Calculations on hexagonal perovskite Ba5O15Ta4 with HSE06 (remark: doubtful: it includes the strain energy of another functional's geometry) yield a formation energy of -3.12 eV per atom.

Calculations on CoFeGe2Sc4Si2 [Cm] with r2SCAN yield a transverse speed of sound in a polycrystal of 4.010 km/s and an elastic Debye temperature of 520.4 K.